Calculated properties

| Crystal | Symmetry | System | Method | Remark | Minimum stable charge state [e] |
|---|---|---|---|---|---|
| orthorhombic perovskite O$_{3}$PbZr | Pbam | gadolinium incorporated on the lead sublattice, 4h lattice site, first shell of 8 O atoms, mean neighbour separation 2.73 Å | r2SCAN with HSE06 band edges | this method missed its lab check | -1 |
| 2H-MoSe$_{2}$ | - | iridium incorporated on the molybdenum sublattice | r2SCAN+rVV10 with HSE06 band edges | a lower state may be missing; a further charge may be stable | -1 |
| cristobalite-like GeSe$_{2}$ | I$\bar{4}$2d | boron in an interstitial position | r2SCAN+rVV10 with HSE06 band edges | a lower state may be missing; a further charge may be stable | -3 |
| MgZn3Se4 | P-43m | Pt on Zn's site, an ordered alloy | HSE06 | a charge may not be stable | -2 |